Simulation summary

tetragonal germanium(IV) oxide, gold-on-germanium substitution, charge 0, spin 1/2, about C2h symmetry, nucleus: Ge with 6 O at 1.82 to 1.93 Å, 2.94 Å from the atom with the most spin, mean of 2 alike | HSE06 | germanium-73 quadrupole coupling constant (QCC): -26.1 MHz | electric field gradient asymmetry parameter: 0.68 | Voronoi spin population of the atom: -0.001 electrons | spin-up minus spin-down s occupation in the atom's PAW sphere: -0.002 electrons